First-principles data

With r2SCAN, we obtain for HgZn₂SSe₂ (Cm, #8) a volume of 24 Å³ per atom.

With vdW-DF3-opt2, we obtain for rubidium sodium iodide (Rb₃NaI₈) (Cm, #8) a volume of 47 Å³ per atom.